Computed values

amorphous phase of In-Ga-Zn-O with 5:1:3 cation stoichiometry, O atom (neighbours Zn at 1.96 Å (which has 4 O), Zn at 2.02 Å (5 O), In at 2.13 Å (6 O), In at 2.16 Å (6 O)), no defects, quench #2; HSE06 ΔSCF on r²SCAN geometries (remark: not checked against measurements; a learned potential made the glass); ΔBE(O 1s) relative to the O mean in the defect-free film: -0.13 eV
brookite TiO2 with 2 Gd for Ti and 1 O vacancy in 8 formula units, lowest arrangement found, stress-free; r²SCAN+rVV10 (remark: this method missed its lab check; the brookite cell is partly reconstructed; these methods wrongly put other TiO2 phases below rutile; the brookite cell's phonons weren't tested); ΔE vs. rutile: -186.1 meV per formula unit
polar orthorhombic (Pca21) ZrO2 with Ba on 3.12% of the cation sites and compensating vacancies on 1.56% of the O sites, clamped to the polar phase's (001) plane at +1% biaxial strain, in its own lowest orientation, one quasi-random Zr31BaO63 cell; r²SCAN+rVV10; Ba effective coordination number: 6.9; mean bond length around Ba: 2.605 Å; Zr effective coordination number: 6.6; mean bond length around Zr: 2.146 Å; O effective coordination number: 3.3; mean bond length around O: 2.146 Å
gas-phase dissociative electron attachment e⁻ + Y(tBu)Cl2 → Y(tBu)Cl + Cl⁻; ωB97M-V//ωB97X-D3(BJ) (remark: not checked against measurements); 0 K thermochemical limit for the reaction: 1.87 eV
m-ZrO2, interstitial H, spin magnetic moments of 1 and 0 μB in charge states 0 and -1, respectively, metastable in charge state 0; HISS (remark: one charge is never the lowest (negative U); this method missed its lab check); (0/−) level relative to the valence band maximum: 3.18 eV; (0/−) level's depth below the conduction band minimum: 2.96 eV
L12 Pt3Ga, crystal structure from r2SCAN; HSE06 (remark: the lattice has imaginary phonons at 295 K in one or more functionals); average Fermi velocity: 4.72 ×10⁵ m/s
gaseous SiHBr2, name: dibromosilyl radical; B2GP-PLYP-D3(BJ)//ωB97X-D3(BJ); AIE: 7.59 eV
amorphous InGaZnO4 with 6.9 OH per nm², reaction O-AlMe2* + H2O → O-AlMe(OH)* + CH4 (co-reactant's ligand exchange; following O-H* + AlMe3 → O-AlMe2* + CH4; the grafted Al is bonded to one O and one OH of the surface), 1.16 nm² cell; transition-state theory on r²SCAN+rVV10 (remark: this method missed its lab check on barriers; one patch of a glass that a learned potential made; other bonds change too; the barrier may be largely the molecule's release from another site); lg(k/s⁻¹), adsorbed state → TS, at 400 °C: 7.0
single Ru adatom at a B step (with a triangular microfacet) of Ru(0001), with Si in every third edge site; transition-state theory on RPBE with PBEsol's prefactor (remark: the same calculation in r2SCAN+rVV10 missed its lab check on barriers; functionals disagree on its spin; the added element's arrangement is assumed); k_terrace per path for hopping (T = 25 °C): 0.22 s⁻¹; k_terrace per path for hopping (T = 100 °C): 97 s⁻¹; k_terrace per path for hopping (T = 250 °C): 100000 s⁻¹; k_terrace per path for hopping (T = 400 °C): 4.9e+06 s⁻¹
dissociation of an isolated AlCl3(C2H4) molecule into AlCl2(C2H4) and Cl⁻ upon capture of a free electron; r²SCAN-D4//ωB97X-D3(BJ) (remark: not checked against measurements); 0 K thermochemical limit for the reaction: 0.69 eV
bixbyite In2O3, Nb substituting for In, In site with C2 symmetry, charge state +2; PBEsol; distance between Nb and its 2 nearest O neighbours: 1.95 Å; radial force constant k_r between Nb and each of its 2 nearest O neighbours: 9.8 eV/Å²; Nb–O distance (3rd to 4th nearest O atoms): 1.96 Å; radial force constant per pair for the 3rd to 4th shortest Nb–O distances: 9.1 eV/Å²; d(Nb–O) for the 5th–6th nearest O atoms: 2.16 Å; bond-stretching force constant k between Nb and its 5th through 6th closest O atoms: 2.0 eV/Å²
one H substituting for O in amorphous In-Ga-Zn oxide (In:Ga:Zn = 3:1:1); r2SCAN (remark: a learned potential made the glass; not checked against measurements; leaves out levels buried in the valence band; some of its traps are shallow in r2SCAN, and may ionise in a larger cell); σ(occupied KS defect level) over sites, q = -1: 0.26 eV